Computed values

crystal, symmetry, case, functional, remark, result, experimental value
C10H34N4Li2O22P4, "P-1, #2", -, r2SCAN+D3(BJ), doubtful, lattice constant a 6.287 Å, -
C20H16Br4FeS8Se8, "P-1, #2", -1.6% biaxial strain in the (010) plane, r2SCAN+D3(BJ), -, lattice constant a 6.551 Å; lattice constant b 8.261 Å; lattice constant c 32.69 Å; density 2.862 g/cm³; mean distance to the nearest neighbour 1.459 Å; shortest distance from Fe to its first shell of neighbours 2.342 Å, -
nickeline (NiAs), P63/mmc, +0.75% biaxial strain in the (0001) plane, r2SCAN meta-GGA, -, lattice constant a 3.629 Å; lattice constant c 4.978 Å; density 7.816 g/cm³; mean distance to the nearest neighbour 2.437 Å; shortest distance from As to its first shell of neighbours 2.437 Å; longest distance from As to its first shell of neighbours 2.437 Å, "unstrained NiAs (hexagonal, P63/mmc): density = 7.77 g/cm³ (298 K); unstrained NiAs (niccolite, P63/mmc): a = 3.618, c = 5.034 Å (298 K, X-ray diffraction)"
Co6SiSb, "P4/mmm, #123", -, DFT (PBEsol), -, lattice constant a 3.556 Å; lattice constant c 7.028 Å; density 9.409 g/cm³; mean distance to the nearest neighbour 2.433 Å; shortest distance from Si to its first shell of neighbours 2.406 Å; longest distance from Si to its first shell of neighbours 2.514 Å, -